First-principles data

Q: What does DFT (PBEsol) give for tetragonal Ta-W compound Ta3W2 (space group I4/mmm, tetragonal)?
A: The E_f is -0.1 eV atom⁻¹.